Computed values

According to DFT-HSE06, cubic Rb2MnF6 has a magnetization M of 0.33 Bohr magnetons per atom.
At the DFT-PBEsol level, In2Ga2AlP5 (Cm) (+2% biaxial strain in the (010) plane, other dimensions held) shows a computed minimum direct band gap of 1.008 eV.
At the rev-vdW-DF2 level, SiGeC2 (P-6m2) (-2.25% biaxial strain in the (10-10) plane) shows an atomic volume of 14.5 Å^3/atom.
At the rVV10 level, Sn2SSe2Te (P3m1) shows an atomic volume of 28.1 Å^3/atom.
According to DFT-PBEsol, Fe2Co3Ni3 (Fmmm) has a bulk modulus B0 of 221 GPa.
At the PET-OMat-S (machine-learned potential) level, RuNiAl2 (P4/mmm) (-1% uniaxial strain along [100]) shows a minimum optical phonon frequency ω_min at the Γ point (imaginary modes negative) of 162.3 cm⁻¹.
At the HSE06@PBE level, CaC2-I (I4/mmm) shows a computed Eg of 2.61 eV.
At the DFT (LDA) level, Zn2Ge3Sn3O8 (P4mm) shows a harmonic mean of the directional hole effective masses of 1.528 mₑ.
According to DFT-PBE, BeZnSeTe (P3m1) has an atomic volume of 23.3 Å^3/atom.
According to DFT-PBEsol, InBSb2 (P3m1) has an atomic volume of 25.3 Å^3/atom.
According to DFT-PBEsol, Mg3Se2Te (P3m1) has an E_f of -1.06 eV atom⁻¹.
According to PBE0@PBE, a sheet of InGaTe2 has a computed Eg of 2.67 eV.